ordered Mg0.25Cd0.75Te [No. 38], point defect Cd_Te, 4d position, fractional coordinates 0, 0.25, 0.88 / r²SCAN+rVV10 with HSE06 band edges (remark: further charges may be stable) / zero phonon line (electron capture at charge +1) 0.98 eV / relaxation energy (electron capture at charge +1) 0.85 eV / mean phonon energy (electron capture at charge +1) 8 meV / lower bound on the Huang Rhys factor (electron capture at charge +1) 111.5 / classical barrier to nonradiative capture (electron capture at charge +1) 0.00 eV
SrC2O2N2 [No. 161], point defect O_N, Wyckoff 18b, (x, y, z) = (0.04, 0.13, 0.38) / r²SCAN with HSE06 band edges / zero phonon line (hole capture at charge -1) 3.80 eV / relaxation energy (hole capture at charge -1) 2.50 eV / mean phonon energy (hole capture at charge -1) 59 meV / lower bound on the Huang Rhys factor (hole capture at charge -1) 42.4 / classical barrier to nonradiative capture (hole capture at charge -1) 0.17 eV / emission peak if radiative (hole capture at charge -1) 1.31 eV
T-YTaO4 [I41/a], interstitial Ta / r²SCAN with HSE06 band edges (remark: further charges may be stable) / zero phonon line (hole capture at charge +3) 3.07 eV / relaxation energy (hole capture at charge +3) 1.06 eV / mean phonon energy (hole capture at charge +3) 68 meV / lower bound on the Huang Rhys factor (hole capture at charge +3) 15.6 / classical barrier to nonradiative capture (hole capture at charge +3) 0.95 eV / emission peak if radiative (hole capture at charge +3) 2.01 eV
magnesium tin oxide (MgSnO3) [No. 161], point defect Mg_Sn / r²SCAN with HSE06 band edges (remark: further charges may be stable) / zero phonon line (electron capture at charge -1) 2.03 eV / relaxation energy (electron capture at charge -1) 1.22 eV / mean phonon energy (electron capture at charge -1) 57 meV / lower bound on the Huang Rhys factor (electron capture at charge -1) 21.3 / classical barrier to nonradiative capture (electron capture at charge -1) 0.13 eV / emission peak if radiative (electron capture at charge -1) 0.80 eV
Al2Sn(BO3)2F2 [No. 141], point defect Vac_Sn / r²SCAN with HSE06 band edges (remark: further charges may be stable) / zero phonon line (electron capture at charge -1) 2.42 eV / relaxation energy (electron capture at charge -1) 1.69 eV / mean phonon energy (electron capture at charge -1) 102 meV / lower bound on the Huang Rhys factor (electron capture at charge -1) 16.5 / classical barrier to nonradiative capture (electron capture at charge -1) 0.08 eV
Cd4Te3S [Pmm2], F on S's site / r²SCAN+rVV10 with HSE06 band edges / zero phonon line (hole capture at charge -1) 0.83 eV / relaxation energy (hole capture at charge -1) 0.38 eV / mean phonon energy (hole capture at charge -1) 17 meV / lower bound on the Huang Rhys factor (hole capture at charge -1) 22.6 / classical barrier to nonradiative capture (hole capture at charge -1) 0.13 eV / emission peak if radiative (hole capture at charge -1) 0.45 eV
polar orthorhombic HfO2 [No. 29], point defect C_O, site 4a: 0.23 0.96 0.75 / HSE06 / zero phonon line (electron capture at charge -1) 3.05 eV / relaxation energy (electron capture at charge -1) 1.09 eV / mean phonon energy (electron capture at charge -1) 55 meV / lower bound on the Huang Rhys factor (electron capture at charge -1) 19.6 / classical barrier to nonradiative capture (electron capture at charge -1) 0.88 eV / emission peak if radiative (electron capture at charge -1) 1.96 eV
BaAs2O6 [No. 15], point defect F_O, 8f site at (0.18, 0.38, 0.04) / r²SCAN with HSE06 band edges / zero phonon line (hole capture at charge -1) 2.69 eV / relaxation energy (hole capture at charge -1) 1.62 eV / mean phonon energy (hole capture at charge -1) 36 meV / classical barrier to nonradiative capture (hole capture at charge -1) 0.18 eV / emission peak if radiative (hole capture at charge -1) 1.07 eV / emission width at 300 K (hole capture at charge -1) 0.73 eV
Rb3Tl2I5 [C2/m], Tb on Tl's site / r²SCAN+rVV10 with HSE06 band edges (remark: further charges may be stable) / zero phonon line (hole capture at charge +1) 2.96 eV / relaxation energy (hole capture at charge +1) 0.47 eV / mean phonon energy (hole capture at charge +1) 12 meV / lower bound on the Huang Rhys factor (hole capture at charge +1) 40.9 / classical barrier to nonradiative capture (hole capture at charge +1) 3.29 eV / emission peak if radiative (hole capture at charge +1) 2.49 eV
K3Al2As3 [P21/m], As vacancy, site 2e at 0.67 0.25 0.26 / r²SCAN+rVV10 with HSE06 band edges / zero phonon line (hole capture at charge 0) 1.54 eV / relaxation energy (hole capture at charge 0) 0.41 eV / mean phonon energy (hole capture at charge 0) 22 meV / lower bound on the Huang Rhys factor (hole capture at charge 0) 18.5 / classical barrier to nonradiative capture (hole capture at charge 0) 0.77 eV / emission peak if radiative (hole capture at charge 0) 1.12 eV
Ag2ZnSnTe4 [I-4], F on Te's site / r²SCAN+rVV10 with HSE06 band edges / zero phonon line (hole capture at charge 0) 0.65 eV / relaxation energy (hole capture at charge 0) 0.24 eV / mean phonon energy (hole capture at charge 0) 11 meV / lower bound on the Huang Rhys factor (hole capture at charge 0) 20.9 / classical barrier to nonradiative capture (hole capture at charge 0) 0.18 eV / emission peak if radiative (hole capture at charge 0) 0.41 eV
rubidium thorium molybdenum oxide (Rb4ThMo4O16) [No. 15], point defect Rb_Th / r²SCAN with HSE06 band edges / zero phonon line (electron capture at charge -2) 2.87 eV / relaxation energy (electron capture at charge -2) 1.32 eV / mean phonon energy (electron capture at charge -2) 65 meV / classical barrier to nonradiative capture (electron capture at charge -2) 0.45 eV / emission peak if radiative (electron capture at charge -2) 1.55 eV / emission width at 300 K (electron capture at charge -2) 0.75 eV
2H-MoSe2, point defect Vac_Mo / r²SCAN+rVV10 with HSE06 band edges / zero phonon line (electron capture at charge 0) 0.94 eV / relaxation energy (electron capture at charge 0) 0.13 eV / mean phonon energy (electron capture at charge 0) 18 meV / lower bound on the Huang Rhys factor (electron capture at charge 0) 7.4 / classical barrier to nonradiative capture (electron capture at charge 0) 1.24 eV / emission peak if radiative (electron capture at charge 0) 0.81 eV
SrBiO2Br [No. 63], point defect Br_O / r²SCAN with HSE06 band edges (remark: further charges may be stable) / zero phonon line (hole capture at charge 0) 2.98 eV / relaxation energy (hole capture at charge 0) 1.41 eV / mean phonon energy (hole capture at charge 0) 29 meV / classical barrier to nonradiative capture (hole capture at charge 0) 0.44 eV / emission peak if radiative (hole capture at charge 0) 1.57 eV / emission width at 300 K (hole capture at charge 0) 0.67 eV
ordered In0.125Al0.875N [No. 8], point defect N_In / r²SCAN with HSE06 band edges / zero phonon line (hole capture at charge 0) 2.43 eV / relaxation energy (hole capture at charge 0) 0.80 eV / mean phonon energy (hole capture at charge 0) 62 meV / lower bound on the Huang Rhys factor (hole capture at charge 0) 12.8 / classical barrier to nonradiative capture (hole capture at charge 0) 0.84 eV / emission peak if radiative (hole capture at charge 0) 1.63 eV
wurtzite GaP [No. 186], point defect Sn_Ga / r²SCAN with HSE06 band edges / zero phonon line (hole capture at charge 0) 1.93 eV / relaxation energy (hole capture at charge 0) 0.14 eV / mean phonon energy (hole capture at charge 0) 37 meV / lower bound on the Huang Rhys factor (hole capture at charge 0) 3.8 / classical barrier to nonradiative capture (hole capture at charge 0) 5.66 eV / emission peak if radiative (hole capture at charge 0) 1.79 eV